First-principles data

Ca3As2P (P-62m), -1.5% uniaxial strain along [0001] / HSE06 / lowest zone-center optical phonon frequency (negative if imaginary) 92.66 cm-1
Pb2STe (R-3m), at 2 GPa / LDA / computed band gap Eg 0.20 eV